Calculated properties

formula; symmetry; method; result
GaPdY2; P2_1/m; r2SCAN; "coherence length without defects in r2SCAN 1286 nm; London penetration depth without defects in r2SCAN 83 nm; product of λ and the phonons' mean square energy in r2SCAN 77 meV²; logarithmic mean energy of the phonons that couple in r2SCAN 11.2 meV"
Mg3Pt4Sc; Pmma; r2SCAN; "density 11.60 g/cm³; energy above competing phases 7 meV/atom; cohesive energy 5.00 eV/atom; states at Fermi level 0.31 per eV per atom"
Sr2Ge3; Cmcm; r2SCAN; "root-mean-square Fermi velocity 5.04 10⁵ m/s; plasma frequency along a 3.00 eV; plasma frequency along b 1.95 eV; plasma frequency along c 4.44 eV"
LuMn2O5 (100); Pbam; r2SCAN; ionization potential 5.42 eV